First-principles data

cubic CsGeI3 (space group Pm-3m) / r²SCAN / shear modulus: 13 GPa / elastic modulus: 32 GPa
HfTi3 (space group R-3m), j: 0.2, double counting: fixed, bands: pbesol, kelvin: 600 / PBEsol+DMFT at 600 K with J = 0.2 eV and a fixed double counting, paramagnetic / Eg (DMFT, paramagnetic): 0.0 eV / DMFT quasiparticle mass enhancement m*/mb: 1.19 / Sommerfeld constant per formula unit calculated within DMFT: 22.3 mJ/(mol K²) / maximum single-axis long-lived local moment of the paramagnetic phase from DMFT: 0.31 μB / largest DMFT instantaneous on-site magnetic moment (z component): 1.57 μB
GeSiO4 (space group P2/c), (021) surface / r²SCAN / surface energy σ: 1.3 J/m²
CaBe2As2 (0001) (space group P-3m1) / r²SCAN / surface energy σ: 0.6 J/m²
CrVO4-type FeVO4 / r2SCAN+U / calculated min. direct gap: 2.42 eV [observed: FeVO4 (P-1): optical gap = 2.1 eV]
Mg2HfRh3 (space group P-3m1) / r2SCAN+DMFT at 600 K with a fixed double counting / DMFT magnetic-ion character of the band-edge states (lesser of the two edge values, 0 if there is no gap or a broad band defines it): 0.00 %
YScZrO5 (space group P21/c) / r²SCAN / volumetric mass density: 5.05 g/cm3 / energy of cohesion: 7.32 eV atom⁻¹
Fe5Si (space group P-3m1) / PBEsol+DMFT at 600 K with a fixed double counting / DMFT magnetic-ion character of the band-edge states (lesser of the two edge values, 0 if there is no gap or a broad band defines it): 0.00 % / mean long-time local moment on iron in dynamical mean-field theory: 1.51 μB
AgGaTe2 (space group I-42d) / r²SCAN / total magnetic moment per atom: 0.0 μB per atom
InMoO3 (space group P21/m) / r²SCAN / volumetric mass density: 5.38 g/cm3 / formation energy with respect to competing phases: 76 meV atom⁻¹ / energy of cohesion: 5.12 eV atom⁻¹
Fe3BeSi2 (space group P-3m1) / PBEsol / formation energy per atom: -0.5 eV atom⁻¹
ScNb3Fe8 (space group R3m) / PBEsol+DMFT at 600 K with a fixed double counting, paramagnetic / Eg (DMFT, paramagnetic): 0.0 eV / DMFT quasiparticle mass enhancement m*/mb: 2.16 / Sommerfeld constant per formula unit calculated within DMFT: 122.6 mJ/(mol K²) / largest DMFT instantaneous on-site magnetic moment (z component): 2.04 μB / maximum single-axis long-lived local moment of the paramagnetic phase from DMFT: 0.93 μB
ordered Sn0.25Ge0.25Si0.5 (space group P63mc) / r²SCAN / formation energy per atom: 0.1 eV atom⁻¹
W2MoO7 (space group P-1) / r2SCAN+U+rVV10 / volumetric mass density: 8.20 g/cm3 / formation energy with respect to competing phases: 32 meV atom⁻¹
GeSi2P4 (space group P-3m1) / r2SCAN+rVV10 / cell volume per atom: 20 Å³/atom
Pt2Al3Si (space group P4/nmm) / r²SCAN / formation energy per atom: -0.9 eV atom⁻¹